We ran LDA on Nb2W2S5Te3 (space group Cm) (remark: doubtful: it includes the strain energy of another functional's geometry) and found that its energy relative to the composition-weighted average of W4S5Te3 and Nb4S5Te3 in their Cm forms is 3.494 meV atom⁻¹.
We ran r2SCAN+D3(BJ) on Nb3WS5Te3 (space group Cm) (remark: doubtful: it includes the strain energy of another functional's geometry) and found that its energy relative to the composition-weighted average of W4S5Te3 and Nb4S5Te3 in their Cm forms is 9.614 meV atom⁻¹.